crystal; symmetry; case; functional; result
β-Ga₂O₃; -; scandium replacing gallium, uncharged, at the octahedral gallium position; hybrid DFT (HSE06); "distance between Sc and its 3 nearest O neighbours 2.03 Å; force constant k of the Sc–O stretch (3 nearest O atoms) 7.1 eV/Å²; separation between scandium and its 4th closest neighboring oxygen atom 2.12 Å; bond-stretching force constant k between Sc and its 4th closest O atom 4.1 eV/Å²; distance from Sc to each of its 5th through 6th closest O neighbors 2.17 Å; Sc–O stretching force constant for the 5th to 6th nearest O atoms 2.6 eV/Å²"
corundum (Al₂O₃); -; scandium replacing aluminum, neutral charge state; DFT (r2SCAN); "distance between Sc and its 3 nearest O neighbours 1.98 Å; force constant k of the Sc–O stretch (3 nearest O atoms) 11.4 eV/Å²; distance from Sc to each of its 4th through 6th closest O neighbors 2.13 Å; Sc–O stretching force constant for the 4th to 6th nearest O atoms 4.0 eV/Å²"
rhombohedral GaInZnO₄; R3m; scandium replacing gallium, modeled as ordered, uncharged defect; DFT-PBEsol; "distance between Sc and its 3 nearest O neighbours 2.00 Å; force constant k of the Sc–O stretch (3 nearest O atoms) 9.2 eV/Å²; distance from Sc to each of its 4th through 5th closest O neighbors 2.07 Å; Sc–O stretching force constant for the 4th to 5th nearest O atoms 5.0 eV/Å²"